{"formula": "amorphous Si₂N₂O network", "case": "reaction Si-O + H2 → Si-H + H-O of one molecule with one Si-O bond, at the saddle point for cleaving one typical 1.64 Å bond of a 157° Si–O–Si bridge, attacked Si center with 1 O and 3 N ligands, leaving O linked to 2 Si", "xc": "r2SCAN+rVV10", "remark": "a learned potential made the glass", "imaginary-mode wavenumber with the rest of the host held rigid [cm-1]": 885, "Si(attacked)–O(leaving) distance [angstrom]": 2.02, "distance between the attacked Si and the attacking H of the molecule [angstrom]": 1.64, "H(attacking)–H(transferred) distance [angstrom]": 1.04, "distance d(O–H) between the leaving and transferred atoms [angstrom]": 1.17}